Computed values

BaSr₂Ga [I4/mmm, No. 139]
functional: r²SCAN
field gradient Vzz (Ba): 3.32 ×10²¹ V/m²
field gradient's asymmetry (Ba): 0.00
quadrupole coupling size (Ba): 19.0 MHz
highest NQR line (Ba): 9.48 MHz
field gradient Vzz (Ga): -1.80 ×10²¹ V/m²
field gradient's asymmetry (Ga): 0.00

Y₂Ni₃ZnSi₄ [P-4m2, No. 115]
functional: r²SCAN
formation energy: -0.79 eV/atom